V_O near the Al<sub>2</sub>O<sub>3</sub>/In<sub>0.5</sub>Ga<sub>0.5</sub>As(110) interface, 0.3 Å into the amorphous Al2O3 from interface 1, the upper (110) face of In0.5Ga0.5As against Al2O3, at a site bonded to 2 Al + 1 Ga; HSE (remark: one site in one model; the carrier is trapped on other atoms nearby; this method missed its lab check); isotropic As-75 hyperfine coupling of the atom with the most spin (charge state +1) 29.3 MHz